{"compound": "FeNiSi4", "space_group": "P4/mmm, no. 123", "method": "r2SCAN meta-GGA", "formation energy per atom [eV per atom]": -0.3}
{"compound": "Cl2SScY", "space_group": "P3m1, no. 156", "method": "r2SCAN+rVV10, from the optical spectrum", "plasma frequency of the Drude term [eV]": 2.96}
{"compound": "ClInS", "space_group": "Pmmn, no. 59", "method": "HSE06+D3", "computed E_gap [eV]": 2.7}
{"compound": "AcSSbTe3", "space_group": "P4/nmm, no. 129", "system": "wavelength: 850, thickness: 10", "method": "r2SCAN+rVV10", "chroma": 6, "planar-surface αs [%]": 30, "visible light transmittance of a film 10 nm thick [%]": 60, "spectral bandwidth of optical hyperbolicity [eV]": 2.80, "reflectance difference between polarizations at 850 nm [points]": 66}